Ge₂NiTa (#123) by PBEsol → density of states within about 0.2 eV of the Fermi level 1.055 states/eV per atom, mean Fermi velocity 3.033 10⁵ m/s, Drude plasma energy (mean over directions) 5.283 eV, Drude plasma energy (in the basal plane) 5.965 eV, Drude plasma energy (along c) 3.546 eV, resistivity times mean free path, ρλ (mean over directions) 8.116 10⁻¹⁶ Ω m²
HgP₂Sr₂ (#139) by SOGGA → lowest optical phonon at the zone centre (negative if imaginary) 44.01 cm⁻¹
AlB₂GaN₄ (#38), -2.25% biaxial strain in the (001) plane by PET-OMat-S (machine-learned potential) → volume 8.1 Å³ per atom
BeS₄TeZn₄ (#160), -3.6% uniaxial strain along [11-20], other dimensions held by r²SCAN (remark: without LO-TO splitting) → highest zone-center phonon 604 cm⁻¹
CdCu₂O₂S₂Sr₂ (#139) by MACE-MPA-0 (machine-learned potential) → bulk modulus 64 GPa
BaNbP2O8 (C2/m), +0.75% uniaxial strain along [100] by PBEsol (remark: doubtful: a missing or small moment may come from starting with too little spin, or none) → density of states within about 0.4 eV of the Fermi level 0.518 states/eV per atom
Ta₂TiW₃ (#164) by rev-vdW-DF2 → density of states within about 0.2 eV of the Fermi level 1.055 states/eV per atom
BPd₂ (#58) by HSE06 (remark: without LO-TO splitting) → highest zone-center phonon 573 cm⁻¹
F₂NaSe₂ (#12) by LDA → elastic Debye temperature 244.5 K
AuMg₂Sc (#216) by PBEsol → formation energy -0.44 eV per atom
BiNa₂Te₄Y (#10), +2% biaxial strain in the (100) plane, other dimensions held by DSH → calculated smallest direct gap 2.157 eV
BaMn₂OSb₂ (#123) by PBEsol → magnetic moment 0.00 μB per atom
BaSr2Al2MoO9 (P-3m1) by rMS-RPBEl → formation energy -2.61 eV per atom
CdCu₂HfSe₂Te₂ (#42) by r²SCAN (remark: doubtful) → hole mass (harmonic mean over directions) 0.622 m_e
Cl₆MoNa (#148), +3% uniaxial strain along [0001] by SCAN → magnetic moment 0.12 μB per atom
BiCdGeP (#24) by PBEsol → formation energy 0.11 eV per atom
CrTi₂V₃ (#166) by PBEsol (remark: without LO-TO splitting) → highest zone-center phonon 359 cm⁻¹
Hg₂Pt₃ (#164) by SevenNet-l3i5 (machine-learned potential) → elastic constant C44 17.59 GPa, Poisson's ratio (Hill average) 0.424, longitudinal speed of sound in a polycrystal 3.137 km/s, transverse speed of sound in a polycrystal 1.140 km/s, elastic Debye temperature 147.5 K
Co₃GaSc₂ (#166) by r²SCAN+SOC → density of states within about 0.2 eV of the Fermi level 1.140 states/eV per atom
Po₂Rb₃SeTaTe (#8) by WC → calculated band gap 1.22 eV
As₂Cl₃F₅Rb₂ (#1) by WC (remark: doubtful: it includes the strain energy of another functional's geometry) → formation energy -1.92 eV per atom
Ag₂HfLiNaS₄ (#111) by r²SCAN+D3(BJ) → electron effective mass 0.50 electron masses
Na2BeGeSe3S (P1), -0.75% biaxial strain in the (001) plane by r²SCAN (remark: without LO-TO splitting) → highest zone-center phonon 529 cm⁻¹
2H-WSe2 (P63/mmc), +1.5% shear strain between [11-20] and [0001] by PET-OMAD-S+D3(BJ) (machine-learned potential) → lowest optical phonon at the zone centre (negative if imaginary) 28.62 cm⁻¹
Al₂IrV (#123) by HSE06 → lowest optical phonon at the zone centre (negative if imaginary) 118.8 cm⁻¹
MgHgSn2P4 (I-4) by PBEsol → lowest optical phonon at the zone centre (negative if imaginary) 50.13 cm⁻¹, mean lattice thermal conductivity at 300 K 4.925 W/(m K), lattice thermal conductivity across the c axis at 300 K 5.207 W/(m K), lattice thermal conductivity along the c axis at 300 K 4.361 W/(m K), mean lattice thermal conductivity at 300 K with a single isotope of each element 5.049 W/(m K)
CaNi₄O₈ (#166) by LDA (remark: doubtful: it includes the strain energy of another functional's geometry) → formation energy -1.37 eV per atom
BaCaO₆SrTe (#8) by PBEsol → mean distance from the Ca site to its 6 nearest neighbours 2.264 Å
CaF₆Pd (#225) by HSE06 (remark: without LO-TO splitting) → highest zone-center phonon 647 cm⁻¹
Ag₃HfS₄ (#215) by vdW-DF2 → Poisson's ratio (Hill average) 0.353, longitudinal speed of sound in a polycrystal 2.628 km/s, transverse speed of sound in a polycrystal 1.254 km/s, elastic Debye temperature 131.9 K
As₃GaIn₄Sb₂ (#160) by HSE12s → calculated band gap 0.00 eV
AgAu₂SrZn₂ (#164) by PBEsol → formation energy -0.40 eV per atom